AM05 run on Be4Te3Se (Amm2), +1% biaxial strain in the (010) plane finished: theoretical smallest direct gap = 1.852 eV
MGGAC run on Ca3Hf2O7 (I4/mmm) finished: theoretical smallest direct gap = 4.650 eV